{"compound": "In₆ZnY", "space_group": "#123", "system": "lead-on-indium substitution (PbIn) (site 1 of 2), site fraction 1/24", "method": "HSE06 hybrid DFT", "remark": "doubtful: it includes the strain energy of another functional's geometry", "ΔE_sub [eV]": 0.12}
{"compound": "AgFr₂AsBr₆", "space_group": "#225", "system": "barium-on-francium substitution (BaFr), site fraction 1/8", "method": "MS-PBEl", "remark": "doubtful: it includes the strain energy of another functional's geometry", "ΔE_sub [eV]": -1.62}
{"compound": "Sr2Au4CuSi3", "space_group": "P-4m2", "system": "Ni substituting for Au (site 2 of 3), 1 in 12", "method": "r2SCAN meta-GGA", "ΔE_sub [eV]": 0.06}
{"compound": "Fe11Si", "space_group": "C2/m", "system": "Co substituting for Fe (site 1 of 5), 1 in 33", "method": "optPBE-vdW", "remark": "doubtful: it includes the strain energy of another functional's geometry", "ΔE_sub [eV]": -0.03}
{"compound": "Al₄Ga₃MgSr₂", "space_group": "#21", "system": "calcium-on-strontium substitution (CaSr), site fraction 1/6", "method": "r2SCAN meta-GGA", "ΔE_sub [eV]": 0.19}
{"compound": "YK₂SbSe₄", "space_group": "#10", "system": "phosphorus-on-selenium substitution (PSe) (next to 1 Sb and 2 Y), site fraction 1/16", "method": "PET-MAD-S 1.6 (machine-learned potential)", "ΔE_sub [eV]": 1.71}
{"compound": "Ga₈Ni₃Ca₃", "space_group": "#2", "system": "silicon-on-gallium substitution (SiGa) (7-fold site), site fraction 1/16", "method": "r2SCAN meta-GGA", "ΔE_sub [eV]": 0.17}
{"compound": "ordered ScSe₀.₂₅S₀.₇₅", "space_group": "#65", "system": "chlorine-on-sulfur substitution (ClS) (site 1 of 2), site fraction 1/12", "method": "PET-MAD-S 1.6 (machine-learned potential)", "ΔE_sub [eV]": 1.84}
{"compound": "ZnBeSi₂P₄", "space_group": "#82", "system": "bismuth-on-zinc substitution (BiZn), site fraction 1/5", "method": "r2SCAN meta-GGA", "ΔE_sub [eV]": 4.04}
{"compound": "InGaAl2Sb4", "space_group": "I-4", "system": "Cd substituting for In, 1 in 5", "method": "GGA-PBEsol", "remark": "doubtful", "ΔE_sub [eV]": 0.46}
{"compound": "rock salt indium arsenide", "space_group": "#225", "system": "molybdenum-on-indium substitution (MoIn), site fraction 1/16", "method": "MACE-MPA-0 (machine-learned potential)", "ΔE_sub [eV]": 0.35}
{"compound": "LaMg₄Ba₃", "space_group": "#123", "system": "zirconium-on-lanthanum substitution (ZrLa), site fraction 1/4", "method": "vdW-DF3-opt2", "ΔE_sub [eV]": 0.93}
{"compound": "β-Al2TiO5", "space_group": "Cmcm", "system": "W substituting for Ti, 1 in 6", "method": "r2SCAN meta-GGA", "remark": "doubtful", "ΔE_sub [eV]": 5.17}
{"compound": "suredaite (SnPbS₃)", "system": "aluminum-on-tin substitution (AlSn), site fraction 1/8", "method": "r²SCAN+rVV10", "ΔE_sub [eV]": -0.73}
{"compound": "Cr₄V₃", "space_group": "#148", "system": "tantalum-on-vanadium substitution (Ta_V), site fraction 1/12", "method": "HSE06 hybrid DFT", "ΔE_sub [eV]": 0.53}
{"compound": "SnSb₂Te₄", "space_group": "#166", "system": "titanium-on-antimony substitution (TiSb), site fraction 1/8", "method": "DFT-LDA", "remark": "doubtful: it includes the strain energy of another functional's geometry", "ΔE_sub [eV]": -0.76}
{"compound": "Pt₃RhCa₂", "space_group": "#166", "system": "gold-on-platinum substitution (AuPt), site fraction 1/12", "method": "DFT-LDA", "remark": "doubtful: it includes the strain energy of another functional's geometry", "ΔE_sub [eV]": 0.63}
{"compound": "YPt2B", "space_group": "P3212", "system": "Co substituting for Pt, 1 in 18", "method": "DFT-LDA", "remark": "doubtful: it includes the strain energy of another functional's geometry", "ΔE_sub [eV]": 1.31}
{"compound": "AuCo₄Ti", "space_group": "#216", "system": "platinum-on-gold substitution (PtAu), site fraction 1/4", "method": "GGA-PBEsol", "ΔE_sub [eV]": -0.69}
{"compound": "ordered Hf₀.₄Zr₀.₂Ti₀.₄S₂", "space_group": "#156", "system": "bromine-on-sulfur substitution (BrS) (site 8 of 10), site fraction 1/30", "method": "MACE-MPA-0 (machine-learned potential)", "remark": "doubtful: it includes the strain energy of another functional's geometry", "ΔE_sub [eV]": 0.00}
{"compound": "Ga₂ZnIr₃", "space_group": "#123", "system": "nickel-on-zinc substitution (NiZn), site fraction 1/4", "method": "BEEF-vdW", "remark": "doubtful: it includes the strain energy of another functional's geometry", "ΔE_sub [eV]": 0.86}
{"compound": "cadmium gallate (CdGa₂O₄)", "space_group": "#111", "system": "silicon-on-gallium substitution (SiGa), site fraction 1/8", "method": "PET-OMat-S (machine-learned potential)", "ΔE_sub [eV]": -2.12}
{"compound": "ordered WSe₀.₇₅Te₁.₂₅", "space_group": "#156", "system": "antimony-on-tellurium substitution (SbTe) (site 3 of 5), site fraction 1/15", "method": "r²SCAN+rVV10", "ΔE_sub [eV]": 1.23}
{"compound": "InAuNi₂", "space_group": "#123", "system": "silver-on-gold substitution (AgAu), site fraction 1/8", "method": "DFT-LDA", "remark": "doubtful: it includes the strain energy of another functional's geometry", "ΔE_sub [eV]": 0.45}